Calculated properties

We ran LAK on r2SCAN geometries on diamond-cubic Ge (Fd-3m) with 3.12% of its atoms replaced by Al (1.4×10²¹ cm⁻³) (periodic array of neutral dopants, at the undoped r2SCAN lattice, no spin-orbit coupling, conduction band edge taken at L) (remark: not checked against measurements) and found that its Fermi level below the valence band edge (undoped host with as many holes in rigid bands) is 0.486 eV and its density of states at the Fermi level (undoped host with as many holes in rigid bands) is 4.9e+21 per eV per cm³. We ran LAK on r2SCAN geometries on Si3Ge (P-4m2) containing 1.5×10²¹ In atoms/cm³ in place of 12.5% of the Ge atoms (ordered alloy, periodic array of neutral dopants, at the undoped r2SCAN lattice, no spin-orbit coupling) (remark: not checked against measurements) and found that its Fermi level below the valence band edge (undoped host with as many holes in jellium) is 0.420 eV. We ran r2SCAN on P-4m2 Si3Ge with 7.5×10²⁰ Al atoms/cm³ occupying 6.25% of the Ge positions (ordered alloy, periodic array of neutral dopants, at the undoped r2SCAN lattice, no spin-orbit coupling) (remark: not checked against measurements) and found that its Fermi level below the valence band edge (undoped host with as many holes in jellium) is 0.284 eV. When Ge:Ga (Fd-3m, [Ga] = 2.0×10²⁰ cm⁻³, 0.463% of Ge sites) (periodic array of neutral dopants, at the undoped r2SCAN lattice, no spin-orbit coupling, conduction band edge taken at L) is calculated with r2SCAN (remark: not checked against measurements), the Fermi level below the valence band edge (undoped host with as many holes in jellium) is 0.153 eV.